PET-OMat-S (machine-learned potential) predicts that the (100) surface of CoAg2Al2 (space group I4mm) (11.8 Å film) has a surface energy of 1.22 J/m². r2SCAN predicts that the Ni5Ta(100) surface (space group C2/m) (11.4 Å thick layer) has a surface energy of 2.62 J/m². PBEsol predicts that the Ni5Ir4(110) surface (space group I4/mmm) (5.5 Å thick layer) has a surface energy of 2.91 J/m². HSE06 predicts that the Hf4C2SiGe(11-20) surface (space group P-6m2) (8.1 Å thick layer) (remark: doubtful: it includes the strain energy of another functional's geometry) has a surface energy of 2.32 J/m². r2SCAN gives the LaLi2NaP2(11-20) surface (space group P-3m1) (4.3 Å thick layer) a surface energy of 0.76 J/m². r2SCAN gives the (101) surface of Sc5Ru4In (space group P4/mmm) (6.3 Å film) a surface energy of 2.02 J/m². ADP (force field) predicts that the NbZr2(001) surface (space group P4/nmm) (11.3 Å thick layer) has a surface energy of 0.99 J/m². PBEsol gives the CeTeCl(001) surface (space group P4/nmm) (8.1 Å thick layer) a surface energy of 0.43 J/m². vdW-DF3-opt2 gives the (11-20) surface of Hf2CSe (space group R3m) (10.1 Å film) (remark: doubtful: it includes the strain energy of another functional's geometry) a surface energy of 2.37 J/m². HSE12 predicts that the CrMo3Nb4(110) surface (space group P4/mmm) (9.0 Å thick layer) (remark: doubtful: it includes the strain energy of another functional's geometry) has a surface energy of 2.88 J/m². PBEsol predicts that the (100) surface of Pt4Ni3Ga (space group I4/mmm) (3.8 Å film) has a surface energy of 2.25 J/m². vdW-DF2 gives the Zr3Sc2C4(110) surface (space group C2/m) (12.5 Å thick layer) (remark: doubtful: it includes the strain energy of another functional's geometry) a surface energy of 2.59 J/m². HSE06 predicts that the AlAu2Sc(110) surface (space group Fm-3m) (6.9 Å thick layer) (remark: doubtful: it includes the strain energy of another functional's geometry) has a surface energy of 1.17 J/m². Experimentally, Sn (I41/amd) has a mean surface energy of 0.68 J/m² (at the melting point). HSE06 gives the hcp Sn(11-20) surface (8.4 Å thick layer) (remark: doubtful: it includes the strain energy of another functional's geometry) a surface energy of 0.37 J/m². PBEsol+D3(BJ) predicts that the (100) surface of MgGa2Al2 (space group I4/mmm) (8.2 Å film) (remark: doubtful: it includes the strain energy of another functional's geometry) has a surface energy of 1.23 J/m². MACE-MPA-0 (machine-learned potential) gives the (100) surface of Mn5ZnGa2 (space group I4/mmm) (3.8 Å film) a surface energy of 1.56 J/m². r2SCAN predicts that the In8Ag(110) surface (space group I4/mmm) (13.9 Å thick layer) has a surface energy of 0.36 J/m². r2SCAN predicts that the WTa2Zr2C5(100) surface (space group C2/m) (18.4 Å thick layer) has a surface energy of 3.27 J/m². PET-MAD-S 1.6 (machine-learned potential) predicts that the SnCuPdSc(110) surface (space group F-43m) (6.8 Å thick layer) has a surface energy of 1.29 J/m². r2SCAN gives the V3Ti2Si4(100) surface (space group P21/c) (12.1 Å thick layer) a surface energy of 2.17 J/m². PBEsol predicts that the (110) surface of InSn3Se4 (space group P4/mmm) (5.9 Å film) has a surface energy of 0.19 J/m². vdW-DF-cx predicts that the AlCuPtMn(110) surface (space group F-43m) (4.2 Å thick layer) (remark: doubtful: it includes the strain energy of another functional's geometry) has a surface energy of 1.98 J/m². r2SCAN gives the (11-20) surface of CoAu2AgIn (space group P3m1) (8.7 Å film) (remark: doubtful: the cells may differ in a second way, such as a distortion that only some of them made, so their differences needn't come from the stated change) a surface energy of 0.91 J/m². PBEsol gives the (10-11) surface of HfMn6Sn6 (space group P6/mmm) (12.2 Å film) a surface energy of 1.42 J/m².